Calculated properties

splitting of C2H5* into CH3* + CH2* on the mixed silicon/titanium-terminated Ti5Si3(0001) surface | harmonic transition-state theory on optB88-vdW//rev-vdW-DF2 (remark: the same calculation in rev-vdW-DF2 missed its lab check on barriers; its magnetic state may differ from rev-vdW-DF2's; the program warned about an electronic state) | log10(k_rev/s⁻¹) at 300 °C, per site at unit coverages: -1.9
diamond cubic silicon in Fd-3m, substitutional cadmium (Cd_Si), charge -1, spin 1/2, about Cs symmetry, nucleus: Cd with 4 Si at 2.48 to 2.61 Å, part of the defect, 2.61 Å from the atom with the most spin | PBEsol on HSE06 geometries (remark: sensitive to the k-mesh; the isotropic part lacks core polarization) | isotropic hyperfine parameter a(¹¹¹Cd): 32.0 MHz | anisotropic ¹¹¹Cd hyperfine coupling constant b (A∥ = a + 2b): -55.8 MHz